Ti2CaPbO6 in I-42m
functional: PBE+U
remark: doubtful
harmonic mean of the directional hole effective masses: 1.368 m0

AlScO3 in R-3c, P = 15 GPa
functional: r2SCAN
harmonic mean of the directional hole effective masses: 0.931 m0